When gaseous WH2F⁺ (triplet, cation of: fluorodihydridotungsten) is calculated with ωB97X-D3(BJ), the net Hirshfeld charge on the W atom is 1.08 e, the Hirshfeld charge q(H) per atom is -0.02 e, the net Hirshfeld charge on the F atom is -0.05 e, the unpaired spin population on tungsten from Hirshfeld analysis is 1.99, the integrated spin density on each H atom (Hirshfeld partitioning) is 0.01 and the unpaired spin population on fluorine from Hirshfeld analysis is 0.00.
We ran ωB97X-D3(BJ) on gaseous W(CO)2(PH3) (name: dicarbonyl(phosphine)tungsten) and found that its net Hirshfeld charge on the W atom is 0.31 e, its Hirshfeld charge on each CO ligand is -0.22 e and its phosphine ligand charge (Hirshfeld) is 0.14 e.
When gaseous WCl5(NEtMe)⁻ (doublet, anion of: pentachloro(ethylmethylamido)tungsten) is calculated with ωB97X-D3(BJ), the net Hirshfeld charge on the W atom is 0.47 e, the minimum Hirshfeld charge on a single Cl atom is -0.35 e, the Hirshfeld charge of the most positive chlorine atom is -0.24 e, the sum of Hirshfeld atomic charges over the ethylmethylamido ligand is -0.17 e, the unpaired spin population on tungsten from Hirshfeld analysis is 0.82 and the lowest Hirshfeld spin population on a single Cl atom is 0.03.
When gaseous WS2⁻ (quartet, anion of: tungsten disulfide) is calculated with ωB97X-D3(BJ), the net Hirshfeld charge on the W atom is 0.03 e, the Hirshfeld charge q(S) per atom is -0.51 e, the unpaired spin population on tungsten from Hirshfeld analysis is 2.99 and the integrated spin density on each S atom (Hirshfeld partitioning) is 0.01.
When gaseous WH4⁺ (doublet, cation of: tungsten tetrahydride) is calculated with ωB97X-D3(BJ), the net Hirshfeld charge on the W atom is 1.00 e, the Hirshfeld charge q(H) per atom is 0.00 e, the unpaired spin population on tungsten from Hirshfeld analysis is 0.97 and the integrated spin density on each H atom (Hirshfeld partitioning) is 0.01.
When gaseous WF5(NEtMe)⁻ (doublet, anion of: (ethylmethylamido)pentafluorotungsten) is calculated with ωB97X-D3(BJ), the net Hirshfeld charge on the W atom is 0.66 e, the minimum Hirshfeld charge on a single F atom is -0.34 e, the Hirshfeld charge of the most positive fluorine atom is -0.27 e, the sum of Hirshfeld atomic charges over the ethylmethylamido ligand is -0.24 e, the unpaired spin population on tungsten from Hirshfeld analysis is 0.79 and the lowest Hirshfeld spin population on a single F atom is 0.04.
We ran ωB97X-D3(BJ) on gaseous W(CO)2(PH3)⁻ (doublet, anion of: dicarbonyl(phosphine)tungsten) and found that its net Hirshfeld charge on the W atom is -0.25 e, its Hirshfeld charge on each CO ligand is -0.36 e, its phosphine ligand charge (Hirshfeld) is -0.03 e, its unpaired spin population on tungsten from Hirshfeld analysis is 0.94, its Hirshfeld spin per CO is 0.01 and its Hirshfeld spin population on the PH₃ ligand is 0.04.
We ran ωB97X-D3(BJ) on gaseous WEtF5 (name: ethylpentafluorotungsten) and found that its net Hirshfeld charge on the W atom is 0.92 e, its ethyl ligand charge (Hirshfeld) is -0.01 e and its Hirshfeld charge q(F) per atom is -0.18 e.
We ran ωB97X-D3(BJ) on gaseous WF5⁻ (triplet, anion of: tungsten pentafluoride) and found that its net Hirshfeld charge on the W atom is 0.54 e, its minimum Hirshfeld charge on a single F atom is -0.32 e, its Hirshfeld charge of the most positive fluorine atom is -0.28 e, its unpaired spin population on tungsten from Hirshfeld analysis is 1.67, its lowest Hirshfeld spin population on a single F atom is 0.02 and its highest Hirshfeld atomic spin density on any F atom is 0.07.
We ran ωB97X-D3(BJ) on gaseous WCl5(NCO)⁺ (doublet, cation of: pentachloro(isocyanato)tungsten) and found that its net Hirshfeld charge on the W atom is 0.65 e, its minimum Hirshfeld charge on a single Cl atom is 0.00 e, its Hirshfeld charge of the most positive chlorine atom is 0.08 e, its Hirshfeld charge on the isocyanato ligand is 0.05 e, its unpaired spin population on tungsten from Hirshfeld analysis is 0.01 and its lowest Hirshfeld spin population on a single Cl atom is 0.00.
We ran ωB97X-D3(BJ) on gaseous WBr6⁻ (doublet, anion of: tungsten hexabromide) and found that its net Hirshfeld charge on the W atom is 0.35 e, its minimum Hirshfeld charge on a single Br atom is -0.24 e, its Hirshfeld charge of the most positive bromine atom is -0.21 e, its unpaired spin population on tungsten from Hirshfeld analysis is 0.78, its lowest Hirshfeld spin population on a single Br atom is 0.03 and its highest Hirshfeld atomic spin density on any Br atom is 0.06.
When gaseous WOCl4(AsH3) (name: (arsine)tetrachlorooxotungsten) is calculated with ωB97X-D3(BJ), the net Hirshfeld charge on the W atom is 0.59 e, the net Hirshfeld charge on the O atom is -0.23 e, the Hirshfeld charge q(Cl) per atom is -0.14 e and the Hirshfeld charge on the arsine ligand is 0.18 e.